compound & symmetry & theory & remark & mixing energy relative to Sc$_{3}$InN and La$_{3}$InN in the Pm$\bar{3}$m structure [meV/atom] \\
\hline
In$_{2}$ScLa$_{5}$N$_{2}$ & I4/mmm & PET-OMat-S (machine-learned potential) & doubtful: the cell and its end members may not have kept one structure & 38.71 \\